Relaxed structures from a DFT study of N on As's site next to S on As's site in GaAs (F-43m)

They can include metastable forms, forms that only their symmetry keeps from distorting, and reference structures, such as a clean host or a free molecule. Many lattices were held, and may come from another functional. Learned potentials proposed many of the starting structures, and made any amorphous part.

A supercell with the defect (106 As, 108 Ga, 1 N and 1 S atoms, net moment 1 μB), relaxed in HSE06:
216
Lattice="0 0 -17.0037 17.0042 0 0 0 -17.0043 0" pbc="T T T"
Ga 17.002 -16.991 -16.997
Ga 14.183 -14.172 -16.997
Ga 8.499 -8.521 -17.002
Ga 5.648 -5.671 -17.002
As 12.762 -15.646 -15.653
As 12.736 -4.147 -15.711
As 10.022 -1.433 -15.714
As 15.527 -1.407 -15.653
As 1.422 -15.585 -15.584
As 7.104 -15.601 -15.603
As 4.255 -12.759 -15.589
As 9.93 -12.766 -15.596
As 15.589 -12.748 -15.584
As 1.411 -9.914 -15.59
As 7.085 -9.932 -15.583
As 12.752 -9.916 -15.593
As 4.238 -7.086 -15.584
As 9.902 -7.08 -15.596
As 15.574 -7.067 -15.604
As 7.09 -4.269 -15.596
As 1.404 -4.24 -15.597
As 4.255 -1.419 -15.592
Ga 14.18 -16.994 -14.183
Ga 0.003 -14.167 -14.169
Ga 5.679 -14.182 -14.177
Ga 11.346 -14.216 -14.216
Ga 2.834 -11.336 -14.174
Ga 8.51 -11.35 -14.172
Ga 14.169 -11.335 -14.171
Ga 5.665 -8.505 -14.171
Ga 11.341 -8.494 -14.179
Ga 16.994 -8.492 -14.177
Ga 2.821 -5.661 -14.173
Ga 8.501 -5.67 -14.159
Ga 14.144 -5.612 -14.248
Ga 5.677 -2.831 -14.178
Ga 11.333 -2.835 -14.194
Ga 16.96 -2.826 -14.217
Ga 2.836 -0.002 -14.171
Ga 8.56 -0.028 -14.247
As 4.258 -15.593 -12.755
As 9.928 -15.61 -12.78
As 15.589 -15.585 -12.754
As 1.419 -12.751 -12.752
As 7.091 -12.763 -12.754
As 12.749 -12.776 -12.78
As 4.25 -9.92 -12.753
As 9.923 -9.917 -12.762
As 15.581 -9.912 -12.756
As 1.407 -7.079 -12.755
As 7.082 -7.087 -12.751
As 12.754 -7.049 -12.79
As 4.252 -4.247 -12.764
As 9.924 -4.246 -12.762
As 15.564 -4.241 -12.781
As 1.393 -1.42 -12.78
As 7.12 -1.416 -12.79
As 12.753 -1.416 -12.774
Ga 14.163 -8.484 -11.35
Ga 2.837 -14.174 -11.336
Ga 8.513 -14.188 -11.347
Ga 14.168 -14.171 -11.339
Ga 5.671 -11.34 -11.337
Ga 11.342 -11.347 -11.348
Ga 17.001 -11.333 -11.336
Ga 2.83 -8.499 -11.338
Ga 8.507 -8.504 -11.335
Ga 5.666 -5.663 -11.335
Ga 11.339 -5.662 -11.341
Ga 16.987 -5.659 -11.348
Ga 2.825 -2.829 -11.349
Ga 8.508 -2.83 -11.341
Ga 14.162 -2.827 -11.344
Ga -0.001 -0.002 -11.339
Ga 5.688 -0.008 -11.349
Ga 11.343 -0.008 -11.344
As 1.416 -15.591 -9.918
As 7.097 -15.599 -9.918
As 12.753 -15.591 -9.921
As 4.253 -12.756 -9.919
As 9.925 -12.762 -9.923
As 15.584 -12.754 -9.918
As 1.415 -9.918 -9.919
As 7.087 -9.92 -9.919
As 12.752 -9.916 -9.922
As 4.25 -7.083 -9.919
As 9.923 -7.081 -9.92
As 15.576 -7.074 -9.92
As 1.408 -4.245 -9.925
As 7.089 -4.247 -9.92
As 12.753 -4.247 -9.92
As 4.254 -1.419 -9.922
As 9.923 -1.417 -9.919
As 15.584 -1.417 -9.921
Ga 5.673 -14.178 -8.505
Ga 11.34 -14.178 -8.494
Ga 17 -14.175 -8.496
Ga 2.833 -11.338 -8.502
Ga 8.508 -11.338 -8.501
Ga 14.166 -11.345 -8.492
Ga 5.669 -8.502 -8.501
Ga 11.342 -8.491 -8.491
Ga 16.998 -8.498 -8.506
Ga 2.833 -5.663 -8.502
Ga 8.509 -5.662 -8.498
Ga 14.165 -5.66 -8.49
Ga 5.682 -2.83 -8.49
Ga 11.345 -2.826 -8.496
Ga 16.998 -2.832 -8.495
Ga 2.827 -0.006 -8.491
Ga 8.512 -0.007 -8.488
Ga 14.164 -0.006 -8.496
As 4.254 -15.592 -7.083
As 9.931 -15.598 -7.069
As 15.58 -15.595 -7.075
As 1.416 -12.755 -7.083
As 7.088 -12.756 -7.086
As 12.76 -12.78 -7.059
As 4.251 -9.919 -7.084
As 9.922 -9.912 -7.078
As 15.583 -9.916 -7.083
As 1.414 -7.083 -7.087
As 7.088 -7.082 -7.083
As 12.743 -7.058 -7.058
As 4.258 -4.248 -7.077
As 9.928 -4.242 -7.076
As 15.577 -4.241 -7.072
As 1.39 -1.41 -7.06
As 7.114 -1.429 -7.054
As 12.754 -1.417 -7.067
Ga 2.833 -14.177 -5.665
Ga 8.507 -14.175 -5.668
Ga 5.669 -11.341 -5.669
Ga 11.339 -11.341 -5.667
Ga 16.999 -11.339 -5.665
Ga 2.831 -8.502 -5.669
Ga 8.504 -8.49 -5.654
Ga 14.167 -8.492 -5.666
Ga 5.681 -5.666 -5.654
Ga 17 -5.664 -5.669
Ga 2.829 -2.831 -5.668
Ga 5.679 -0.003 -5.665
Ga 14.167 -14.218 -5.618
Ga 11.345 -5.61 -5.619
Ga 8.565 -2.828 -5.614
Ga 14.162 -2.835 -5.634
Ga 11.338 -0.012 -5.629
Ga 16.957 -0.005 -5.618
As 9.923 -12.758 -4.251
As 12.753 -9.918 -4.252
As 1.413 -4.247 -4.252
As 4.252 -1.417 -4.252
As 12.77 -15.663 -4.169
As 1.412 -15.592 -4.246
As 7.097 -15.593 -4.247
As 4.252 -12.758 -4.248
As 15.583 -12.758 -4.244
As 1.413 -9.918 -4.248
As 7.087 -9.922 -4.249
As 4.249 -7.083 -4.248
As 9.927 -7.06 -4.225
As 15.583 -7.076 -4.248
As 7.11 -4.243 -4.224
As 12.722 -4.169 -4.163
As 10.007 -1.452 -4.155
As 15.512 -1.403 -4.171
Ga 14.172 -5.63 -2.854
Ga 8.543 0.001 -2.851
Ga 5.678 -14.177 -2.833
Ga 11.34 -14.186 -2.842
Ga 16.979 -14.198 -2.83
Ga 2.823 -11.349 -2.831
Ga 8.506 -11.347 -2.834
Ga 14.166 -11.338 -2.83
Ga 5.657 -8.516 -2.837
Ga 11.337 -8.506 -2.832
Ga 16.998 -8.494 -2.834
Ga 2.824 -5.665 -2.835
Ga 8.479 -5.693 -2.798
Ga 5.665 -2.833 -2.833
Ga 16.991 -2.83 -2.843
Ga 2.833 -0.004 -2.83
Ga 14.017 -0.158 -2.59
Ga 11.635 -2.554 -2.523
As 10.008 -15.663 -1.416
As 4.264 -15.6 -1.418
As 15.553 -15.62 -1.408
As 1.399 -12.77 -1.417
As 7.116 -12.784 -1.412
As 12.756 -12.763 -1.419
As 4.24 -9.928 -1.412
As 9.921 -9.924 -1.418
As 15.573 -9.905 -1.418
As 1.385 -7.053 -1.414
As 7.066 -7.103 -1.394
As 12.732 -7.05 -1.44
S 9.872 -4.295 -1.393
As 4.246 -4.249 -1.419
As 15.511 -4.161 -1.42
As 1.406 -1.413 -1.419
As 7.119 -1.436 -1.439
N 12.85 -1.318 -1.374
Ga 13.988 -2.574 -0.222
Ga 11.6 -0.182 -0.222
Ga 2.839 -14.177 -0.004
Ga 8.561 -14.223 -0.01
Ga 5.68 -11.354 -0.005
Ga 11.344 -11.344 -0.006
Ga 16.997 -11.331 -0.003
Ga 2.815 -8.489 -0.006
Ga 14.148 -8.48 -0.008
Ga 11.307 -5.659 -0.003
Ga 16.951 -5.609 -0.012
Ga 8.507 -2.863 -0.002
Ga 2.827 -2.826 -0.007
Ga 5.69 -0.021 -0.007
